{"compound": "ordered Cs0.75Rb0.25MgP", "space_group": "I4mm, No. 107", "method": "HSE06", "mixing energy relative to CsMgP and RbMgP in the P4/nmm structure [meV/atom]": 2.601}
{"compound": "Mg4Ag2Au4InHg", "space_group": "P2/m, No. 10", "method": "LDA", "electronic DOS in a window of about ±0.4 eV centered on the Fermi energy [states/eV per atom]": 0.258}